Calculated properties

ScPOTeSe2 in P1, No. 1, cell parameters taken from AlPOTeSe2
functional: r2SCAN
remark: doubtful
static dielectric constant: 10